GGA-PBEsol predicts that a neutral Cu-on-Au antisite defect (Cu_Au) in CuAuCs4As2 (C2/m, monoclinic) (pure-element reservoirs, 32-atom supercell) has an energy of formation of 0.73 eV.
r2SCAN meta-GGA predicts that a neutral As-on-Sb antisite defect (As_Sb) (site 3 of 4) in ordered Ga0.625Al0.375As0.5Sb0.5 (Cm, monoclinic) (pure-element reservoirs, 32-atom supercell) has an energy of formation of -0.63 eV.
PET-OMAD-S (machine-learned potential) predicts that a neutral Ga vacancy (V_Ga) (site 3 of 3) in Al3Ga3InSb7 (Imm2, orthorhombic) (pure-element reservoirs, 28-atom supercell) has an energy of formation of 2.36 eV.
r2SCAN meta-GGA gives a neutral As-on-Nb antisite in AsNbO4 (Pc) (24-atom cell, from the pure elements) an energy of formation of 6.82 eV.
vdW-DF-cx gives a neutral Mo vacancy (site 2 of 4) in W5Mo7 (P2/m) (24-atom cell, W-rich) (remark: doubtful: it includes the strain energy of another functional's geometry) an energy of formation of 3.43 eV.
r2SCAN+D3(BJ) predicts that a neutral S vacancy (V_S) (site 4 of 4) in Pt2SnS4Se2 (P3m1, trigonal) (pure-element reservoirs, 36-atom supercell) has an energy of formation of 2.47 eV.
r2SCAN+rVV10+SOC gives a neutral W-on-Se antisite defect (W_Se) (site 3 of 3) in VW3S5Se3 (Pm, monoclinic) (pure-element reservoirs, 24-atom supercell) (remark: doubtful: it includes the strain energy of another functional's geometry) an energy of formation of 4.41 eV.
HSE06 hybrid DFT predicts that a neutral Ga vacancy (V_Ga) in Ga3PdPt2Mg3 (P31m, trigonal) (pure-element reservoirs, 27-atom supercell) (remark: doubtful: it includes the strain energy of another functional's geometry) has an energy of formation of 1.36 eV.
HSE06 hybrid DFT predicts that a neutral Au interstitial in Sr3Au4Al2 (C2/m) (27-atom cell, from the pure elements) (remark: doubtful: it includes the strain energy of another functional's geometry) has an energy of formation of 0.42 eV.
rVV10 predicts that a neutral Ga-on-In antisite (site 1 of 4) in In4Ga4Se7Te (Pm) (32-atom cell, from the pure elements) has an energy of formation of -0.20 eV.
GGA-PBEsol gives a neutral H interstitial in InGa3Al2N6 (C222) (24-atom cell, from the pure elements) an energy of formation of 2.58 eV.
HSE06 hybrid DFT gives a neutral O vacancy (V_O) (site 4 of 4) in TiGe3O8 (P2/m, monoclinic) (pure-element reservoirs, 48-atom supercell) (remark: doubtful: it includes the strain energy of another functional's geometry) an energy of formation of 5.19 eV.
r2SCAN-L gives a neutral Tl-on-Y antisite defect (Tl_Y) in Tl2YNaCl6 (R-3, rhombohedral) (pure-element reservoirs, 40-atom supercell) (remark: doubtful: it includes the strain energy of another functional's geometry) an energy of formation of 6.89 eV.
r2SCAN meta-GGA predicts that a neutral Mg vacancy (next to 2 In and 10 Mg) in Mg14InBi (P-6m2) (48-atom cell, from the pure elements) has an energy of formation of 0.62 eV.
rev-vdW-DF2 predicts that a neutral W-on-Mo antisite defect (W_Mo) in ordered W0.75Mo0.25S2 (P-6m2, hexagonal) (pure-element reservoirs, 48-atom supercell) has an energy of formation of 0.19 eV.
HSE06 hybrid DFT gives a neutral Cu interstitial (Cu_i) in MgTe (P42/mnm, tetragonal) (magnesium-rich, 32 atoms/cell) (remark: doubtful: it includes the strain energy of another functional's geometry) an energy of formation of 2.25 eV.